First-principles data

Formula  Symmetry  System  lab value  Functional  Remark  Result
tetragonal lanthanum palladium germanide (LaPd2Ge2)  No. 139  (100)-oriented surface, film 6.5 angstroms in thickness  -  r²SCAN  -  density of states within about 0.2 eV of the Fermi level 0.824 states/eV per atom
InP  -  (110) film, about 8 Å thick  -  HSE06@PBE  -  theoretical band gap 1.93 eV
filled skutterudite LaFe4P12  -  neutral P monovacancy (V(P)), calculated in a cell of 34 atoms  -  PBE  -  density of states within about 0.4 eV of the Fermi level 0.251 states/eV per atom
Mg2SnGeO6  R3  Si substituting for Ge, 1 in 4  -  PBE  -  theoretical widest gap near the Fermi level 3.213 eV; theoretical gap between filled and empty levels 3.213 eV
orthorhombic Si7C4Ge3  No. 44  -  -  PET-OMAD-S (machine-learned potential)  -  formation energy 0.11 eV per atom
zinc-blende indium antimonide  -  Sn substituting for In (Sn(In)), sublattice concentration 1/16  -  PBE  -  lattice constant a 6.656 Å; mean distance from the doped site to its 4 nearest neighbours 2.902 Å; change in volume per atom 0.736 %
Sc2CO  P-6m2  -  -  PBEsol  -  formation energy -1.83 eV per atom
Ta2V2TeSe7  -  two-dimensional crystal  -  PBEsol  -  magnetic moment 0.22 μB per atom
tetragonal intermetallic Na2Au  No. 140  -  a = 7.417, c = 5.522 Å (CuAl2 type)  PBE  -  lattice constant a 7.376 Å; lattice constant c 5.684 Å; density 5.218 g/cm³; mean distance to the nearest neighbour 3.000 Å; shortest distance between two atoms 2.842 Å
LaTe3 (lanthanum tritelluride)  -  two-dimensional crystal  -  PBE  -  density of states within about 0.4 eV of the Fermi level 0.275 states/eV per atom
L12-ordered Fe3Pt(111) surface  -  film 4.2 angstroms in thickness  -  MACE-MPA-0 (machine-learned potential)  -  surface energy 1.79 J/m²
BiSeCl  Pnma  (001) surface, 11.7 Å film  -  PBE  -  surface energy 0.07 J/m²
cubic Fe3O4 (ferroferric oxide)  No. 227  Mn substituting for Fe (Mn(Fe)) (4-fold site), sublattice concentration 1/12  -  r²SCAN  not the ground state  density of states within about 0.4 eV of the Fermi level 0.594 states/eV per atom; spin polarisation near the Fermi level -43.00 %; net spin moment of the cell 56.37 μB; largest spin moment on one atom 4.368 μB
galena (PbS)  Fm-3m  (001) surface, 14.8 Å film  bulk PbS (rocksalt, Fm-3m): smallest direct gap = 0.41 eV (300 K, direct)  WC  -  theoretical smallest direct gap 0.667 eV
Sc2Pb4NbBiO12  Pmm2  -  -  B3LYP  doubtful: it includes the strain energy of another functional's geometry  energy of mixing from ScPb2NbO6 and ScPb2BiO6 in the Amm2 structure 6.813 meV/atom
orthorhombic AlBN2(010) surface  No. 26  film 15.1 angstroms in thickness  -  r²SCAN  -  surface energy 3.04 J/m²
rhombohedral intermetallic MnFe3(11-20) surface  No. 166  film 3.6 angstroms in thickness  -  PBEsol  doubtful  work function 4.58 eV
cotunnite-type calcium hydride(010) surface  No. 62  film 3.5 angstroms in thickness  -  PBEsol  -  ionization energy 5.07 eV
hexagonal hafnium titanium nitride (HfTiN2)  No. 187  -  -  PET-OMAD-S (machine-learned potential)  -  shear modulus (Hill average) 149.0 GPa; Young's modulus (Hill average) 371.2 GPa; elastic constant C11 466.8 GPa; elastic constant C12 153.8 GPa; elastic constant C13 106.2 GPa; elastic constant C33 520.1 GPa
α-quartz silica  -  -  band gap = 9.0 eV (quartz, approximate)  PBE  -  theoretical widest gap near the Fermi level 6.331 eV; theoretical gap between filled and empty levels 6.331 eV
In2AlP3  Cc  -  -  r²SCAN  -  shortest distance between two atoms 2.358 Å
monoclinic hafnium titanium silicide (HfTiSi2)  No. 11  (010)-oriented surface, film 9.3 angstroms in thickness  -  PBE  -  surface energy 1.84 J/m²
tetragonal calcium nickel arsenide (CaNi2As2)  No. 139  Si substituting for As (Si(As)), sublattice concentration 1/10  -  PET-OMAD-S (machine-learned potential)  -  substitution energy -0.18 eV
columbite-type tin dioxide(001) surface  -  film 7.9 angstroms in thickness  -  rigid-ion Morse (force field)  -  surface energy 2.01 J/m²